DFT results

Calculations on the V_Si× defect in RuSi in Pm3̄m with RPBE on r2SCAN geometries (remark: not checked against measurements) yield a formation energy (against bulk Si) of 0.47 eV.
Calculations on HCO on Ir(211) at an initial Cp coverage of 1.6 nm⁻² (A = 1.82 nm²) with RPBE//rev-vdW-DF2 (remark: the same calculation in rev-vdW-DF2 missed its lab check on clean surfaces) yield a formation energy (against CH4(g), H2O(g) and H2(g)) of 1.23 eV.
With r²SCAN, we obtain for interstitial H near the interface of HfO2 on Ga-terminated GaAs(001) (0.1 Å into the amorphous HfO2 from interface 2, the lower cation-terminated (001) face of GaAs against HfO2, bonded to 1 O at charge +1, bonded to 1 Ga + 1 Hf at charge -1, Fermi level at the VBM of GaAs, against H2 molecules) (remark: one site in one model; not checked against measurements) a formation energy (charge +1) of 0.05 eV and a formation energy (charge -1) of 1.50 eV.
With HISS, we obtain for an O vacancy near the interface of amorphous HfO2 on amorphous In2O3 (2.0 Å into the amorphous HfO2 from interface 1, at a site bonded to 3 Hf + 1 In, Fermi level at the VBM of amorphous In2O3, against O2 molecules) (remark: one site in one model; not checked against measurements) a formation energy (charge 0) of 4.93 eV.
With DD-PBE0, we obtain for an interstitial N₂ molecule in a-InGaZnO of composition In:Ga:Zn = 2:1:1 (at a site beside a void where it rests at charge 0 as an N2 molecule, with N bonded to In at 2.51 Å, and N bonded to Zn at 2.38 Å, In at 2.62 Å, Fermi level at the conduction band minimum, against N2 gas) (remark: a learned potential made the glass; not checked against measurements; without dispersion; one site in one model) a formation energy (charge 0) of 1.60 eV.
With rev-vdW-DF2, we obtain for Ru(dmpd) adsorbed on Ru(10-15) precovered with 13.3 O per nm² (1.35 nm² cell, dmpd: 2,4-dimethylpentadienyl) (remark: this method missed its lab check on clean surfaces; the search may have missed a lower arrangement of the layer) a formation energy (against Ru(s), CH4(g) and H2(g)) of 5.82 eV.
Calculations on Al(CH3)2 adsorbed on Al-terminated Al3Ta(110) precovered with 17.9 Ta per nm² (1.4 nm² cell) with optB88-vdW//rev-vdW-DF2 (remark: the same calculation in rev-vdW-DF2 missed its lab check on clean surfaces) yield a formation energy (against Al(s), CH4(g) and H2(g)) of -1.23 eV and a change in adsorption energy from the clean surface (positive if weaker) of -1.78 eV.
Calculations on Ni(Me-amd) adsorbed on Al-terminated Ni2Al3(10-11) (Me-amd: N,N'-dimethylacetamidinate) with optB88-vdW//rev-vdW-DF2 (remark: the same calculation in rev-vdW-DF2 missed its lab check) yield a formation energy (against Ni(s), CH4(g), NH3(g) and H2(g)) of 1.79 eV.
Calculations on an O vacancy near the interface of SiO₂ on the polar faces of Al₀.₂₅Ga₀.₇₅N (2.6 Å into the amorphous SiO2 from interface 1, the metal face, (0001), of Al0.25Ga0.75N against SiO2, at a site bonded to 2 Si, Fermi level at the VBM of Al0.25Ga0.75N, against O2 molecules) with HISS (remark: one site in one model; not checked against measurements) yield a formation energy (charge +2) of 1.71 eV, a formation energy (charge +1) of 3.91 eV and a formation energy (charge 0) of 5.24 eV.
Calculations on interstitial H near the Ge(001)/SiO₂ interface (0.4 Å into the amorphous SiO2 from interface 2, bonded to 1 O at charge +1, bonded to 1 O at charge -1, Fermi level at the VBM of Ge, against H2 molecules) with HSE06 (remark: one site in one model; includes a wider rearrangement of the stack; its rebonding leaves an atom further out short of a bond; the H stays a proton, with its electrons on the stack's own atoms; its depth differs with its charge; not checked against measurements) yield a formation energy (charge -1) of 0.99 eV.
Calculations on an interstitial O2 molecule in amorphous Ga-Zn oxide (Ga:Zn = 5:1) (at a site beside a void where it rests at charge 0 as a triplet O2 molecule, with O bonded to no metal, and O bonded to no metal, Fermi level at the conduction band minimum, against O2 gas) with HSE06 (relaxed in HSE06) (remark: a learned potential made the glass; not checked against measurements, and a related check on crystals missed; without dispersion; one site in one model) yield a formation energy (charge 0) of 0.97 eV, a formation energy (charge -1) of -0.57 eV and a formation energy (charge -2) of -1.44 eV.
Calculations on H interstitial in the interfacial region of amorphous Al₂O₃ on the (2̄01) surface of β-Ga₂O₃ (0.2 Å into the β-Ga2O3 from interface 1, bonded to 1 O at charge +1, bonded to 3 Al at charge -1, Fermi level at the VBM of β-Ga2O3, against H2 molecules) with r²SCAN (remark: one site in one model; its depth differs with its charge; not checked against measurements) yield a formation energy (charge +1) of -2.48 eV.
With RPBE//rev-vdW-DF2, we obtain for CHCCH(CH)O adsorbed on Rh(100) (remark: the same calculation in rev-vdW-DF2 missed its lab check) a formation energy (against CH4(g), H2O(g) and H2(g)) of 6.37 eV.
With optB88-vdW//rev-vdW-DF2, we obtain for O-precovered Mo(110) (9.1 O per nm²) with adsorbed Mo(CH₂CHCH₂)₃(CH₂CHCH) (A = 1.75 nm²) (remark: the same calculation in rev-vdW-DF2 missed its lab check on clean surfaces) a formation energy (against Mo(s), CH4(g) and H2(g)) of 10.69 eV and a change in adsorption energy from the clean surface (positive if weaker) of 3.04 eV.
With r2SCAN+rVV10//rev-vdW-DF2, we obtain for SiH₂F on Pt(111) (remark: the same calculation in rev-vdW-DF2 missed its lab check) a formation energy (against HF(g), SiH4(g) and H2(g)) of -2.70 eV.
With HSE06, we obtain for a near-interface O_i at the GaN(11̄00)/SiO₂ interface (5.4 Å into the GaN from interface 1, bonded to 4 Ga at charge +2, bonded to 1 Ga + 1 N at charge 0, Fermi level at the VBM of GaN, against O2 molecules) (remark: one site in one model; not checked against measurements) a formation energy (charge 0) of 1.57 eV.
With HSE06, we obtain for O interstitial (O_i) near the interface, o-Hf₀.₅Zr₀.₅O₂(100) on a-SiO₂ (1.2 Å into the amorphous SiO2 from interface 1, bonded to 1 O + 1 Si at charge +2, bonded to 1 Hf + 1 Si at charge -2, Fermi level at the VBM of orthorhombic Hf0.5Zr0.5O2, against O2 molecules) (remark: one site in one model; includes a wider rearrangement of the stack; the defect moves or rebonds away from this site; its depth differs with its charge; not checked against measurements) a formation energy (charge +1) of -0.83 eV.
Calculations on the Si-site vacancy in the interface region of Al₂O₃ on a 4H-SiC(0001) substrate (4.0 Å into the 4H-SiC from interface 2, the C face, (000-1), of 4H-SiC against Al2O3, at a site bonded to 4 C, Fermi level at the VBM of 4H-SiC, against Si) with HISS (remark: one site in one model; the defect moves or rebonds away from this site; includes a wider rearrangement of the stack; involves a charge that breaks a bond of the interface's own; not converged with the cell's size; not checked against measurements) yield a formation energy (charge -2) of 9.84 eV and a formation energy (charge -3) of 12.48 eV.
Calculations on an In vacancy near the interface of Al2O3 on cation-terminated In0.5Ga0.5As(001) (3.3 Å into the In0.5Ga0.5As from interface 2, the lower cation-terminated (001) face of In0.5Ga0.5As against Al2O3, at a site bonded to 4 As, Fermi level at the VBM of In0.5Ga0.5As, against tetragonal In) with HISS (remark: one site in one model; includes a wider rearrangement of the stack; the defect moves or rebonds away from this site; a hybrid's energy for a metal is a doubtful reference; not checked against measurements) yield a formation energy (charge 0) of 2.94 eV and a formation energy (charge -1) of 2.96 eV.
With rev-vdW-DF2, we obtain for SiH3SiH2 adsorbed on Si-terminated Mo3Si(110) precovered with 3.0 CO per nm² (1.35 nm² cell) (remark: this method missed its lab check on clean surfaces; an adsorbate has partly split) a formation energy (against SiH4(g) and H2(g)) of -1.91 eV and a change in adsorption energy from the clean surface (positive if weaker) of 0.02 eV.
With optB88-vdW//rev-vdW-DF2, we obtain for Co(CH2CHCH)(CO)3 adsorbed on Co/Si-terminated CoSi2(110) (remark: the same calculation in rev-vdW-DF2 missed its lab check) a formation energy (against Co(s), CH4(g), H2O(g) and H2(g)) of 7.04 eV.
With HSE06, we obtain for interstitial H near the Si(111)/Si₃N₄ interface (in a-Si₃N₄, 5.4 Å from interface 1, bonded to 1 N when q = +1 and to 1 Si when q = -1, EF − E_VBM(Si) = 0, H₂ molecular reference) (remark: one site in one model; its depth differs with its charge; not checked against measurements) a formation energy (charge -1) of 1.98 eV.
With r²SCAN, we obtain for H_i in a-Sn-Zn-O (Sn:Zn = 2:1) (mean across sites, EF at CBM, reservoir ½H₂) (remark: a learned potential made the glass; not checked against measurements) a formation energy (charge +1) of -1.10 eV and a formation energy (charge -1, counting only the hydride at -1) of 1.60 eV.
Calculations on the oxygen vacancy (V_O) close to the interface of indium-terminated InP(001) with Al₂O₃ (3.3 Å into the amorphous Al2O3 from interface 2, the lower cation-terminated (001) face of InP against Al2O3, at a site bonded to 3 Al, Fermi level at the VBM of InP, against O2 molecules) with HISS (remark: one site in one model; not checked against measurements) yield a formation energy (charge +1) of 5.74 eV and a formation energy (charge 0) of 7.00 eV.